DFT results

HSE06 ΔSCF run on SiO2 on strained Si0.75Ge0.25(001) lattice-matched in plane to Si, Si atom (bonded to 3 O at 1.58 to 1.63 Å and 1 F at 1.59 Å; bonded to the added F; 4.4 Å into the amorphous SiO2 from the interface) at an O vacancy with added F (charge -1; 3.8 Å into the amorphous SiO2 from the interface) in a stack (remark: atoms' shifts narrowly missed their lab check; one small model of the interface; the alloy is an ordered stand-in; the frozen core made Si's shifts 12% too large in test molecules) finished: core-level Si 2p binding-energy shift (relative to the same atom without the defect) = 0.06 eV
PBE0-D3(BJ) run on the gas-phase reaction Pt(C5Me5)Me3 → PtMe3 + C5Me5 finished: shortest Pt-C distance to the leaving ligand in the reactant = 2.281 Å, longest Pt-C distance to the leaving ligand in the reactant = 2.294 Å, total Wiberg-Mayer bond order to the leaving ligand = 0.86, Bader charge on the leaving ligand in the reactant = -0.09 e, electronic dissociation energy to unrelaxed fragments = 463 kJ/mol
PBEsol + harmonic transition-state theory on rescaled r2SCAN geometries and vibrations run on NiAl [Pm-3m], P migration by the interstitial mechanism (remark: not checked against measurements; most of the impurity would be trapped at vacancies, so a measured diffusivity would be lower) finished: log10 of the diffusivity in m²/s (100 °C) = -9.9, log10 of the diffusivity in m²/s (400 °C) = -8.7, log10 of the diffusivity in m²/s (800 °C) = -8.3, activation energy of diffusion (Arrhenius slope at 400 °C) = 0.18 eV, log10 of the diffusion prefactor D0 in m²/s (400 °C) = -7.4
ωB97X-D3(BJ) run on gas-phase reaction HfCl4 + SiH(OSiH3)3 → HfHCl3 + SiCl(OSiH3)3, second reactant: a molecular model of a hydride; surface modeled: silica finished: Hf-Cl distance (reacting bond in the first reactant) = 2.31 Å, Hf-Cl Mayer bond order (reacting bond in the first reactant) = 1.17, Hirshfeld charge on the Hf in the first reactant = 0.66 e, Si-H distance (reacting bond in the second reactant) = 1.47 Å, Si-H Mayer bond order (reacting bond in the second reactant) = 0.97, Hirshfeld charge on the Si at the reaction site in the second reactant = 0.56 e
transition-state theory on rev-vdW-DF2//r2SCAN+rVV10 run on amorphous HfO2 with 6.7 OH/nm², reaction O-H* + HfCp(NMe2)3 → O-Hf(C5H5)(NMe2)2* + HNMe2 (HfCp(NMe2)3 = (cyclopentadienyl)tris(dimethylamido)hafnium) at a full inhibitor layer of 3-hexyne (bound by hexyne + H* → C6H11*; 2.5 per nm²), less one molecule per cell,, 1.19 nm² cell, gas at 10 Pa (remark: not checked against measurements; a spectator ligand has slipped on or left its metal; includes a rearrangement of the surface; one patch of a glass that a learned potential made; with estimated vibrations) finished: log10 of the net rate per site in s⁻¹, ignoring competing reactions (150 °C) = -2.1, log10 of the net rate per site in s⁻¹, ignoring competing reactions (250 °C) = -3.0, log10 of the net rate per site in s⁻¹, ignoring competing reactions (350 °C) = -3.7
r2SCAN meta-GGA run on amorphous oxide of In and Ga in the atomic ratio 2:1, In atom (bonded to 6 O at 2.14 to 2.35 Å), defect-free, quenched sample 2 (remark: such values missed their lab check, which had only other elements; a learned potential made the glass) finished: quadrupole coupling C_Q of ¹¹⁵In = 241 MHz, field-gradient asymmetry η = 0.30
DFT-LDA run on tetragonal (P42/nmc) HfO2:Ca with Ca at a cation-site fraction of 3.12% and compensating V_O at an O-site fraction of 1.56%, clamped to the polar phase's (111) plane at +3% biaxial strain, in its own lowest orientation, one quasi-random Hf31CaO63 cell (remark: the same calculation in r2SCAN+rVV10 missed its lab check; the tetragonal cell is distorted, and is tetragonal only on average) finished: energy relative to the polar Pca21 film = 4.6 meV per formula unit
r2SCAN meta-GGA run on In at the Σ5 (210)[001] symmetric tilt grain boundary in fcc Cu, substituting for Cu 2.6 Å from the boundary plane, one solute atom per 0.86 nm² (remark: this method missed its lab check) finished: segregation energy from a substitutional site in bulk Cu (negative if bound) = -0.14 eV
ωB97M-V//ωB97X-D3(BJ) run on process NbI3(g) + e⁻ → NbI2(g) + I⁺(g) + 2e⁻ (remark: not checked against measurements; includes a large, rough spin-orbit shift) finished: thermochemical threshold energy at 0 K = 13.15 eV
RPBE//r2SCAN+rVV10 run on Cl/Ni(111) with 19.2 Cl atoms nm⁻² adsorbed on the originally clean surface, removal of one surface atom as NiCl2(g), 0.62 nm² cell (remark: not checked against measurements; a lower structure may exist; a rebuilt layer, which a real surface needn't reach; an upper bound; its electronic state is in doubt) finished: removal energy (at the easiest site found, with any ligands taken from the surface) = 0.21 eV
RPBE on r2SCAN+rVV10 geometries run on single Cr atom on freestanding graphene containing a 21.8° tilt grain boundary composed of 5-7 rings (remark: not checked against measurements) finished: barrier to pass through the sheet from where it lands = 4.29 eV
rev-vdW-DF2//r2SCAN+rVV10 run on SiOCH model surface of methylated a-SiO2 (2.8 Si-CH3/nm², 1.4 OH/nm²), RuO4 adsorbed on a full inhibitor layer of (dimethylamino)trimethylsilane (bound by SiMe3(NMe2) + H* → SiC3H9* + C2H7N; 0.7 per nm²), 1.45 nm² cell (remark: not checked against measurements; one patch of a glass that a learned potential made; the slab may have a lower form) finished: molecular adsorption energy (negative if bound) = -0.47 eV
LAK on r2SCAN geometries run on amorphous oxide of In and Zn in the atomic ratio 1:2, In atom (neighbours O at 2.08, 2.12, 2.16, 2.17 and 2.22 Å; nearest metal In at 3.13 Å; 6.92 Å from the defect) at an O vacancy (charge +1; the missing O was bonded to 2 In and 2 Zn; nearest metals Zn at 2.1 Å, Zn at 2.2 Å, In at 2.3 Å, In at 2.6 Å and Zn at 3.3 Å) (remark: a learned potential made the glass; it may ionize in a larger cell; this form is never the stable one in HSE06) finished: net s spin on the atom (in its PAW sphere) = 0.005 electrons, net p spin on the atom (in its PAW sphere) = 0.003 electrons, net d spin on the atom (in its PAW sphere) = 0.001 electrons
transition-state theory on rev-vdW-DF2//r2SCAN+rVV10 run on Si(001)-2×1 surface with a single subsurface Ga atom beneath the reactive site, otherwise clean, reaction H* + H* → H2(g) (recombinative desorption) at neighbouring atoms of two dimers in one row (Si-H and Si-H), 2.36 nm² cell (remark: r2SCAN+rVV10 missed its lab check on barriers; a bare dimer is flat rather than buckled in some state) finished: log10 of the rate constant of crossing the barrier in s⁻¹ (400 °C) = 0.2, log10 of the rate constant of crossing the barrier in s⁻¹ (600 °C) = 3.5, log10 of the rate constant of crossing the barrier in s⁻¹ (800 °C) = 5.5, log10 of the rate constant of crossing the barrier in s⁻¹ (1000 °C) = 6.9
rev-vdW-DF2//r2SCAN+rVV10 run on Si(111) with one Cl on each top Si atom, etch step Cl(g) → Cl (on the site's own Si), with the surface's Si-Si and Si-Si (the named bond) parted (the first reaction of Cl• near the Si-Si back bond of (*Si)2SiCl2; once the site has reacted with 1 Cl2), 1.15 nm² cell (remark: not checked against measurements; an adsorbed atom starts beneath the surface; includes the strain of a crowded layer; without the halogen atom's spin-orbit coupling) finished: adsorption energy before reaction (negative if bound) = -0.52 eV
G0W0@r2SCAN + r2SCAN relaxation energies run on rhombohedral yttrium oxide fluoride [R-3m], point defect Ta_Y (remark: spin-orbit coupling matters here, and is left out; less sure for a partly filled d or f shell; the carriers may be the host's own; a charge may not be stable; the host's gap may be too narrow; not converged with the cell's size; not checked against measurements) finished: transition level above valence band (-2/-3) = 6.95 eV
optB88-vdW//rev-vdW-DF2 run on CH2C adsorbed on CoSi(100) exposing both Co and Si atoms (remark: the same calculation in rev-vdW-DF2 missed its lab check) finished: formation energy (against CH4(g) and H2(g)) = 2.41 eV
LAK on r2SCAN geometries run on amorphous In-Ga-Zn-O (In:Ga:Zn = 3:1:1), Zn atom (bonded to 5 O at 1.97 to 2.15 Å), defect-free, quenched sample 2 (remark: such values missed their lab check; a learned potential made the glass; the sign means little, as η is near 1) finished: quadrupole coupling C_Q of ⁶⁷Zn = 22.2 MHz
rev-vdW-DF2 run on aniline adsorbed on bare CoSi2(111), ending in a Si-Co-Si trilayer, coverage 0.91 per nm², intact finished: shortest bond from adsorbate N to surface Si = 2.03 Å
B2GP-PLYP-D3(BJ)//ωB97X-D3(BJ) run on gaseous MnF4, name: manganese tetrafluoride (remark: not checked against measurements; spin-contaminated) finished: adiabatic ionization energy = 12.00 eV, anion vertical detachment energy = 7.05 eV
r2SCAN-D4//ωB97X-D3(BJ) run on gas-phase ion-pair formation e⁻ + In(C5Me5)Me2 → In(C5Me5)Me⁺ + CH3⁻ + e⁻ (remark: not checked against measurements) finished: thermochemical threshold energy at 0 K = 7.83 eV
HSE06-D3(BJ)//r2SCAN+rVV10 run on amorphous Al2O3 with 7.2 OH/nm², reaction O-H* + MoO2Cl2 → O-MoO2Cl* + HCl at a full inhibitor layer of butylamine (bound by BuNH2 + OH* → C4H10N* + H2O; 3.6 per nm²), less one molecule per cell,, 1.11 nm² cell (remark: not checked against measurements; one patch of a glass that a learned potential made; the separated products may be too high; the slab has a lower form) finished: reaction energy (from the separated reactants to the separated products) = -0.63 eV
HISS run on nitrogen vacancy near the Al2O3/GaN(0001) interface, 6.1 Å into the GaN from interface 2, the N face, (000-1), of GaN against Al2O3, at a site bonded to 4 Ga (remark: one site in one model; not converged with the cell's size; the same calculation in HSE06 missed its lab check) finished: transition level above valence band of GaN (+3/+1) = 1.15 eV
rev-vdW-DF2//r2SCAN+rVV10 run on acetic acid adsorbed on Si0.5Ge0.5(100), with OH on each dimer's Si and H on its Ge, on alternate sides of the row, coverage 0.82 per nm², reacted: 1 of its O on 1 Si, 1 of its C on 1 Ge, inserted into a surface bond, and in the surface 1 Ge-Si bond opened (remark: not checked against measurements; one random arrangement of the alloy; other products may be lower) finished: reactive adsorption energy from the gas (negative if exothermic) = -0.90 eV
r2SCAN+rVV10 run on initially bare GaN(10-10), after adsorbing 2.0 F per nm², 0.99 nm² cell finished: shift of the vacuum level from the unmodified surface (against the potential deep in the slab) = 1.21 eV
CCSD(T)//ωB97X-D3(BJ) run on the gas-phase dissociative electron attachment e⁻ + BrF3 → BrF2 + F⁻ (remark: not checked against measurements) finished: thermochemical threshold energy at 0 K = -0.95 eV
r2SCAN on PBEsol geometries run on scandium trialuminide [Pm-3m], random distribution of interstitial nitrogen, 5.8 per 100 lattice sites finished: rough share of the projected density of states at the Fermi level (on Sc) = 64 %, rough share of the projected density of states at the Fermi level (on Al) = 32 %, rough share of the projected density of states at the Fermi level (on N) = 4 %
r2SCAN+rVV10 run on hydrogenated amorphous silicon carbide (SiC:H) with 42% H (modelled as Si40C44H60), reaction Si-CH3 + NH3 → Si-NH2 + CH4 of one molecule with one Si-CH3 bond, at one 1.89 Å bond picked as typical, with the attacked Si bonded to 4 C, and the leaving C to 3 H and 1 Si at angles of 111°, 111° and 112° to the bond (remark: the glass is a bond-switching model) finished: zero-point correction to the energy of the molecule beside the bond before it reacts (relative to the free gas and the empty glass) = 0.13 eV, zero-point correction to the transition-state energy (relative to the free gas and the empty glass) = 0.02 eV, zero-point correction to the reaction energy (from the free gas and the empty glass, with the by-product removed to the gas) = 0.00 eV
ωB97M-V//r2SCAN+rVV10 run on a-Si3N4 with an areal density of 4.3 per nm² for NH2 and 4.3 per nm² for NH, inhibitor layer of (3-aminopropyl)triethoxysilane (bound by APTES → SiC9H22NO3* + H*, opening a bond of the surface), 1.16 nm² cell (remark: r2SCAN+rVV10 missed its lab check on layers' densities and losses; one patch of a glass that a learned potential made; sensitive to the site; the slab has a lower form; this layer may not form) finished: reaction energy per added molecule (from 0 to 0.9 per nm²) = -1.71 eV, reaction energy per added molecule (from 0.9 to 1.7 per nm²) = -1.89 eV, reaction energy per added molecule (from 1.7 to 2.6 per nm²) = -1.14 eV
transition-state theory on r2SCAN+rVV10 (no better than guessing on published processes) run on pristine W(110) compared with an amorphous Si3N4 surface carrying 4.3 NH2 and 4.3 NH groups per nm², initial uptake of tetrakis(tert-butoxo)hafnium after the inhibitor butanal (100 Pa; a layer with a one-molecule gap in each cell wherever it stays), precursor at 10 Pa (remark: this method missed its lab check on sticking probabilities; first steps on ideal surfaces, not a film's selectivity; one patch of a glass that a learned potential made; the slab has a lower form; this approach missed its lab check on selectivity; uptake on W(110) may be too high) finished: log10 of the uptake rate on W(110) over that on Si3N4 (150 °C) = -7.2, log10 of the uptake rate on W(110) over that on Si3N4 (250 °C) = -6.7, log10 of the uptake rate on W(110) over that on Si3N4 (350 °C) = -5.7
DD-PBE0 on HSE06 geometries run on beta-carborundum, point defect V_Si, 3C polytype, charge +1, spin 1/2, about C2v symmetry, nucleus: C with 4 Si at 1.89 to 1.90 Å, 2.94 Å from the atom with the most spin, mean of 4 alike (remark: a lower, rearranged state exists; the state is in doubt; may be spin-contaminated) finished: isotropic ¹³C hyperfine coupling a = 13.9 MHz, axial ¹³C hyperfine coupling b (A∥ = a + 2b) = 3.80 MHz, net spin on the atom (in its Voronoi cell) = 0.035 electrons
r2SCAN meta-GGA run on the Σ49 (853)[-111] symmetric tilt grain boundary in bcc Mo finished: radius of the largest interstitial hole, to the nearest nucleus = 2.13 Å